Simulation summary

ordered InTe₀.₅Se₀.₅ [P6₃mc], two-dimensional structure, number of layers: 1
functional: SevenNet-l3i5+D3(BJ) (machine-learned potential)
cleavage energy: 0.3 J/m²

rock-salt scandium nitride(001) surface, 20.1 Å thick film
functional: PET-OMAD-S (machine-learned potential)
surface energy: 1.4 J/m²